{"compound": "the reaction Zr(cyclo[CCHCHCHCH])(N(CH3)2)3* → Zr(N(CH3)2)3* + cyclo[CCHCHCHCH]* on Si-terminated ZrSi2(021) (axes c < a < b)", "method": "optB88-vdW//rev-vdW-DF2", "remark": "this method puts whole depositions too far uphill", "reaction energy E_rxn, non-interacting separate adsorbates [eV]": 0.01}
{"compound": "polar orthorhombic (Pca2_1) Hf₀.₅Zr₀.₅O₂, Ga on 3.12% of cation sites, Sc on 3.12% of cation sites, compensating O vacancies on 1.56% of O sites", "system": "zero stress, single Hf₁₅Zr₁₅GaScO₆₃ SQS cell, homogeneous polarization switching with polar and spacer layers interchanged", "method": "r2SCAN", "remark": "not checked against measurements", "energy difference between the reversed and initial states at fixed dopant positions [meV per formula unit]": 19.1, "half of the polarisation reversal 2P_s along the c-axis [μC cm⁻²]": 46.5}
{"compound": "hydroxylated α-Al2O3(0001), with 15.3 bridging OH per nm²", "system": "band of the O-H stretch of hydrogen-bonded OH bonded to two Al (2 modes per cell) at the reacting site before the step O-H* + MoOCl4 → O-MoOCl3* + HCl, 1.4 nm² cell", "method": "r²SCAN+rVV10", "remark": "such values missed their lab check in r2SCAN+rVV10", "intensity-weighted average harmonic wavenumber [1/cm]": 3583, "harmonic wavenumber after deuteration (H → D) [1/cm]": 2608}
{"compound": "WSi2", "space_group": "I4/mmm", "system": "randomly placed W atoms on Si sites, 3.2 per 100 lattice sites, or 5% of the Si sites", "method": "PBEsol", "crystallographic density D_x [g/cm^3]": 10.4, "volumetric strain with respect to the ideal crystal with an equal number of sites (error bar of at least 0.5 percentage points) [%]": 1.6}